Crystal & System & Theory & Remark & Energy relative to 0.5 perovskite SrTiO3 + 0.5 perovskite SrZrO3 [meV per formula unit] \\
\hline
perovskite SrTiO$_3$/SrZrO$_3$ (110) superlattice & period of 2 + 2 cation planes, relaxed to zero stress & HSE06 on r²SCAN+rVV10 geometries & not checked against measurements & 78.9 \\